First-principles data

Compound; System; Theory; Remark; Adsorption energy before reaction (negative if bound) [eV]; Reaction energy with the separated reactants as the zero of energy, to the product [eV]
clean (110) surface of InAs; reaction MoO2Cl2 → MoO2Cl* + Cl* (dissociative adsorption), 1.57 nm² simulation cell; RPBE//r2SCAN+rVV10; not checked against measurements; -0.09; -0.48